According to DFT-PBE, Co2Ni2SiGe3 (space group Pm) (1 + 1 superlattice) has a density of states within about 0.4 eV of the Fermi energy of 0.421 states/eV per atom.